Calculated properties

[DFT (PBEsol)] Sr2NF (space group R-3m): electron effective mass = 0.33 electron masses
[HSE06 hybrid DFT] Co2Zn2Ge (space group P-3m1): formation energy = 0.2 eV per atom
[MACE-MPA-0 (machine-learned potential)] 2H delafossite CuAlO2, +1.6% biaxial (10-10) strain at constant perpendicular cell length: energy relative to the unstrained cell = 7.166 meV/atom, mean in-plane stress, positive in tension = 6.630 GPa
[SevenNet-0 (machine-learned potential)] CuZnAl4 (space group I41/amd): formation energy = -0.1 eV per atom
[r2SCAN meta-GGA] Pt2Cu5Ni (space group I4/mmm): volume = 12 Å³ per atom
[PBE0] Rb2Ba2BiSb (space group P-4m2), at the lattice parameters of K2Ba2BiSb (remark: without LO-TO splitting): highest zone-center phonon = 117 cm⁻¹
[MACE-MPA-0 (machine-learned potential)] BaRhSnGe2 (space group I4mm): volume = 24 Å³ per atom
[TM] TiNb2Au9 (space group P-3m1) (remark: doubtful: a missing or small moment may come from starting with too little spin, or none): magnetic moment = 0.0 μB per atom
[SevenNet-l3i5 (machine-learned potential)] FePd2Rh (space group I-4m2), 4 GPa: lowest optical phonon at the zone centre (negative if imaginary) = -41.91 cm⁻¹
[r2SCAN meta-GGA] Lu3ScSe3O4 (space group Amm2) (remark: doubtful: the k-mesh, or the interpolation on it, may be too coarse): electron effective mass = 0.09 electron masses
[optPBE-vdW] Cd3Zn2Se4Te (space group Imm2) (remark: doubtful: the gap is so narrow that the bands may be inverted): hole mass (harmonic mean over directions) = 0.536 m_e
[HISS+SOC] HfZrMo2 (space group P4/mmm): density of states within about 0.2 eV of the Fermi level = 1.186 states/eV per atom, mean Fermi velocity = 4.682 10⁵ m/s
[r2SCAN meta-GGA] CaLuS2 (space group P4/mmm): elastic constant C13 = 22.58 GPa, elastic constant C33 = 217.4 GPa, elastic constant C44 = 42.95 GPa, Poisson's ratio (Hill average) = 0.228, longitudinal speed of sound in a polycrystal = 5.389 km/s, transverse speed of sound in a polycrystal = 3.199 km/s
[MACE-MPA-0+D3(BJ) (machine-learned potential)] ScZnPO (space group R-3m): shear modulus (Hill average) = 53.92 GPa, Young's modulus (Hill average) = 140.8 GPa, elastic constant C11 = 196.1 GPa, elastic constant C12 = 95.69 GPa, elastic constant C13 = 73.92 GPa, elastic constant C33 = 206.2 GPa
[optB88-vdW] TaNiIr2 (space group I-4m2): density of states within about 0.2 eV of the Fermi level = 1.199 states/eV per atom, mean Fermi velocity = 2.061 10⁵ m/s
[PBEsol+SOC] In2B3P5 (space group Imm2), on the lattice of Ga2B3P5: density of states within about 0.2 eV of the Fermi level = 0.058 states/eV per atom